Simulation summary

Calculations on Zr [Im-3m] (non-spin-polarized) with r2SCAN yield a formation energy of 0.12 eV/atom.

Calculations on Pb7ZnTi8O24 [Pm] with B3LYP yield a computed band gap of 3.77 eV.

Calculations on TiNi6Sb [P4/mmm] with r2SCAN yield a density of 9.04 g/cm³, an energy above competing phases of 27 meV/atom, a cohesive energy of 4.64 eV/atom and a states at Fermi level of 0.45 per eV per atom.

Calculations on ordered Mg1.5Zn0.5Au(100) surface [Cmmm] with r2SCAN yield a work function of 3.95 eV.

Calculations on ordered K0.5Na2.5P [Immm] with r2SCAN+rVV10 yield a volume of 28.6 Å³/atom.

With r2SCAN+rVV10, we obtain for CaPb2 [C2/m] a shear modulus of 16 GPa and a Young's modulus of 43 GPa.

Calculations on TiSn2O6 [P42/mnm] with r2SCAN+U yield an elongation of the equilibrium shape of 1.39, a flatness of the equilibrium shape of 1, a share of the equilibrium shape on its main form of face of 48 %, a mean surface energy of the equilibrium shape of 1.27 J/m², a formation energy of a 5 nm particle of -2.263 eV per atom and a sphericity of the equilibrium shape of 0.90.

Calculations on CaCu2In [P63/mmc] with r2SCAN yield a density of 5.63 g/cm³, an energy above competing phases of 99 meV/atom, a cohesive energy of 3.27 eV/atom and a states at Fermi level of 0.40 per eV per atom.